DFT results

| Formula | System | Method | Remark | Result |
|---|---|---|---|---|
| polar orthorhombic (Pca21) HfO2 with Ba on 3.12% of the cation sites and compensating vacancies on 1.56% of the O sites | (001) film at -1% biaxial strain, one quasi-random Hf31BaO63 cell | r²SCAN+rVV10 | not checked against measurements | a lattice parameter 5.200 Å; b-axis length 4.969 Å; c lattice parameter 5.103 Å |
| rock-salt AlN co-doped with 4.17 at.% Ca and 4.17 at.% Zr (cation basis) | stress-free, one quasi-random Al44Ca2Zr2N48 cell | LDA | not checked against measurements | a lattice parameter 4.082 Å |